Simulation summary

DFT-PBEsol gives Mg2Hg2RhNi [C2] a volume of 19.1 Å³/atom. OFR2 gives La4Ru4Si3Ge [I4mm] (at 1.5 GPa) a volume of 20.8 Å³/atom.